First-principles data

Within PET-OMAD-S (machine-learned potential), AgCuAs2S2 (Pmc21) (+0.8% uniaxial strain along [100]) is found to have an atomic volume of 20.8 Å³/atom.
zinc-blende ZnSe (F-43m) was studied in HSE03, where its calculated energy band gap equals 2.08 eV. Measurements on it find a band gap of 2.7 eV (zincblende, 298 K).